{"formula": "H-terminated Si(100)-(2×1) (one H per dimer atom)", "case": "band of the N-C stretch of CH2 bonded to C and N (mixed with the N-C stretch of CH3 bonded to N; the higher in wavenumber of 2 such; 3 modes per cell) at the reacting site after the step Si-H* + Hf(NEtMe)4 → Si-Hf(NEtMe)3* + HNEtMe, cell area 1.2 nm²", "xc": "r2SCAN+rVV10", "remark": "the product may have lower forms", "intensity-weighted band centre (harmonic) [1/cm]": 1182}
{"formula": "low-cristobalite SiO2(101) (single-silanol coverage: 4.9 nm⁻²)", "case": "band of the Si-O stretch of O bonded to Hf and Si (mixed with the Hf-O stretch of O bonded to Hf and Si; one mode per cell) at the reacting site before the step O-HfCl2(OH)* + H2O → O-HfCl(OH)2* + HCl (earlier: HfCl4 binds at O-H and loses Cl as HCl, then H2O replaces the grafted group's Cl with OH, releasing HCl), cell area 1.6 nm²", "xc": "DFT (PBEsol)", "remark": "such values missed their lab check in r2SCAN+rVV10", "harmonic normal-mode frequency [1/cm]": 977}
{"formula": "4H-SiC(0001) surface with each topmost Si atom terminated by one OH group", "case": "band of the Si-O stretch of OH bonded to Si (the lower in wavenumber of 2 such; 6 modes per cell) at the reacting site before the step O-H* + Hf(NMe2)4 → O-Hf(NMe2)3* + HNMe2, cell area 1.0 nm²", "xc": "rev-vdW-DF2", "remark": "an idealized termination", "intensity-weighted band centre (harmonic) [1/cm]": 821}
{"formula": "hydroxyl-covered (0001) face of alpha-Al2O3 with 15.3 bridged OH groups/nm²", "case": "band of the antisymmetric Hf-O stretch of OH bonded to Hf (the lower in wavenumber of 2 such; one mode per cell) at the reacting site before the step O-H* + O-Hf(OH)3* → (O)2Hf(OH)2* + H2O (earlier: HfCl4 binds at O-H and loses Cl as HCl, then H2O replaces the grafted group's Cl with OH, releasing HCl (three times)), cell area 1.4 nm²", "xc": "rev-vdW-DF2", "remark": "such values missed their lab check in r2SCAN+rVV10; less sure, as it couples to atoms that were held", "harmonic normal-mode frequency [1/cm]": 522}
{"formula": "a-InGaZnO4 surface at a coverage of 6.9 OH/nm²", "case": "band of the bend of OH bonded to Ga and In (mixed with the bend of OH bonded to two Zn; the 3rd highest in wavenumber of 4 such; one mode per cell) at the reacting site before the step O-H* + WF6 → O-WF5* + HF, cell area 1.2 nm²", "xc": "DFT (PBEsol)", "remark": "such values missed their lab check in r2SCAN+rVV10; one small patch, and a learned potential made the glass", "harmonic normal-mode frequency [1/cm]": 837}
{"formula": "2H-tungsten diselenide", "case": "vacancy-oxygen pair (VSe–OSe), 2H polytype, at the measured lattice, charge 0, C3v symmetry, local vibrational mode: the highest of 2", "xc": "RPBE", "mode frequency (harmonic) [1/cm]": 549}
{"formula": "β-Si3N4(0001) with 6.0 NH2 and 6.0 NH per nm²", "case": "band of the rock of CH3 bonded to Si (the higher in wavenumber of 2 such; 2 modes per cell) at the reacting site after the step N-H* + SiMe2(NMe2)2 → N-SiMe2(NMe2)* + HNMe2, 1.5 nm² cell", "xc": "r2SCAN+rVV10", "remark": "such values missed their lab check in r2SCAN+rVV10; the product may have lower forms", "intensity-weighted band centre (harmonic) [1/cm]": 846, "harmonic frequency with H replaced by D [1/cm]": 738}
{"formula": "wurtzite gallium(III) nitride", "sg": "P63mc, No. 186", "case": "beryllium-arsenic pair (BeGa–AsN), charge +1, Cs symmetry, local vibrational mode: the 2nd highest of 7", "xc": "PBEsol at r2SCAN's lattice", "remark": "the structure may be metastable in r2SCAN; the structure changed as it relaxed; may lie within the host's longitudinal optical band", "mode frequency (harmonic) [1/cm]": 751}
{"formula": "W(110) (clean)", "case": "band of the C-C stretch of CH3 bonded to C (mixed with the C-C stretch of C bonded to three C and Ru; the lower in wavenumber of 2 such; one mode per cell) at the reacting site after the step Ru(dmbd)(CO)3 → Ru(dmbd)(CO)2* + CO* (dmbd = 2,3-dimethylbutadiene), cell area 1.1 nm²", "xc": "rev-vdW-DF2", "remark": "such values missed their lab check in r2SCAN+rVV10; the product may have lower forms", "harmonic normal-mode frequency [1/cm]": 715}
{"formula": "ZrSiO4", "sg": "I41/amd", "case": "N on O's site next to P on Si's site, charge +1, Cs symmetry, local vibrational mode: the only one", "xc": "RPBE at r2SCAN's lattice", "remark": "its lab check passed, but had no case like this; may lie within the host's longitudinal optical band", "mode frequency (harmonic) [1/cm]": 1100}
{"formula": "bare Ru(0001)", "case": "band of the Si-C stretch of CH3 bonded to Si (the lower in wavenumber of 2 such; one mode per cell) at the reacting site after the step SiMe3* → SiMe2* + Me* (earlier: SiMe3(NMe2) dissociates at its bond to NMe2), 1.0 nm² cell", "xc": "DFT (PBEsol)", "remark": "such values missed their lab check in r2SCAN+rVV10; the product may have lower forms", "harmonic normal-mode frequency [1/cm]": 575}
{"formula": "hydroxylated monoclinic HfO2(-111), with 2.3 terminal OH and 2.3 bridging OH per nm²", "case": "band of the Si-O stretch of O bonded to Hf and Si (one mode per cell) at the reacting site after the step O-H* + SiCl4 → O-SiCl3* + HCl, 1.3 nm² cell", "xc": "DFT (PBEsol)", "remark": "such values missed their lab check in r2SCAN+rVV10; the product may have lower forms", "harmonic normal-mode frequency [1/cm]": 886}
{"formula": "hexagonal germania", "case": "nitrogen-nitrogen pair (NO–NO), charge +1, C1 symmetry, local vibrational mode: the 3rd highest of 5, in a phonon gap", "xc": "HSE06 at r2SCAN's lattice", "remark": "its lab check passed, but had no case like this", "mode frequency (harmonic) [1/cm]": 806}
{"formula": "zinc-blende gallium(III) phosphide", "case": "phosphorus on the gallium site (PGa), charge 0, C3v symmetry, local vibrational mode: the 2nd highest of 3, mostly of atoms other than the defect's P, 2-fold degenerate, in a phonon gap", "xc": "r2SCAN meta-GGA", "remark": "its lab check passed, but had no case like this", "mode frequency (harmonic) [1/cm]": 316, "harmonic vibrational frequency (64-site supercell, single k-point) [1/cm]": 318}
{"formula": "clean Si0.5Ge0.5(001)-2×1", "case": "band of the twist of SiH2 bonded to two Si (mixed with the wag of SiH2 bonded to two Si; rock of SiH3 bonded to Si; one mode per cell) at the reacting site after the step Si2H6(g) → Si2H5* + H* (at the two atoms of one dimer (bare Si and bare Si)), cell area 2.5 nm²", "xc": "DFT (PBEsol)", "remark": "the product may have lower forms", "harmonic normal-mode frequency [1/cm]": 635}
{"formula": "hydroxylated (0001) surface of hexagonal La2O3 with 10.0 OH groups per square nanometer", "case": "band of the bend of OH bonded to three La (the highest in wavenumber of 3 such; one mode per cell) at the reacting site after the step O-HfCl3* + H2O → O-HfCl2(OH)* + HCl (earlier: HfCl4 binds at O-H and loses Cl as HCl), cell area 1.2 nm²", "xc": "r2SCAN+rVV10", "remark": "such values missed their lab check in r2SCAN+rVV10; one of several forms of this termination; the product may have lower forms", "harmonic normal-mode frequency [1/cm]": 702, "harmonic frequency with H replaced by D [1/cm]": 510}
{"formula": "zinc-blende GaAs", "sg": "F-43m", "case": "Be on Ga's site next to Si on Ga's site, charge 0, Cs symmetry, local vibrational mode: the 2nd highest of 6", "xc": "RPBE at r2SCAN's lattice", "harmonic vibrational frequency (64-site supercell, single k-point) [1/cm]": 507}
{"formula": "Mo(110) (clean)", "case": "band of the up-and-down vibration of H bonded to three Mo (mixed with the in-plane vibration of H bonded to three Mo; one mode per cell) at the reacting site before the step OMe* + H* → MeOH (earlier: MeOH dissociates at a bond to H), cell area 1.1 nm²", "xc": "DFT (PBEsol)", "remark": "such values missed their lab check in r2SCAN+rVV10", "harmonic normal-mode frequency [1/cm]": 1138}
{"formula": "pristine Ge(100) in the p(2×2) asymmetric-dimer structure", "case": "band of the rock of CH3 bonded to C (mixed with the N-C stretch of CH2 bonded to C and N; C-C stretch of CH3 bonded to C; the 2nd highest in wavenumber of 3 such; one mode per cell) at the reacting site after the step Hf(NEtMe)4 → Hf(NEtMe)3* + NEtMe*, cell area 1.3 nm²", "xc": "DFT (PBEsol)", "remark": "another conformer than in r2SCAN+rVV10; the product may have lower forms", "harmonic normal-mode frequency [1/cm]": 866}
{"formula": "Rh(111) (clean)", "case": "band of the rock of CH3 bonded to C (mixed with the twist of CH2 bonded to C and Rh; the 4th highest in wavenumber of 4 such; one mode per cell) at the reacting site after the step ZnEt2 → ZnEt* + Et*, cell area 1.0 nm²", "xc": "r2SCAN+rVV10", "remark": "such values missed their lab check in r2SCAN+rVV10; the product may have lower forms", "harmonic normal-mode frequency [1/cm]": 865, "harmonic frequency with H replaced by D [1/cm]": 623}
{"formula": "beta-gallium(III) oxide", "sg": "C2/m, No. 12", "case": "silicon-nitrogen pair (SiGa–NO), charge 0, at a 4-fold site of O and a 4-fold site of Ga, Cs symmetry, local vibrational mode: the 2nd highest of 4", "xc": "RPBE at r2SCAN's lattice", "remark": "its lab check passed, but had no case like this; may lie within the host's longitudinal optical band", "mode frequency (harmonic) [1/cm]": 829}
{"formula": "2H-MoS2", "sg": "P63/mmc", "case": "C on S's site next to F on S's site, 2H polytype, at the measured lattice, charge 0, C3v symmetry, local vibrational mode: the highest of 2", "xc": "HSE06 hybrid DFT", "mode frequency (harmonic) [1/cm]": 647}
{"formula": "wurtzite aluminum nitride", "case": "magnesium-boron pair (MgAl–BAl), charge 0, Cs symmetry, local vibrational mode: the 2nd highest of 3", "xc": "RPBE at r2SCAN's lattice", "remark": "may lie within the host's longitudinal optical band", "mode frequency (harmonic) [1/cm]": 938}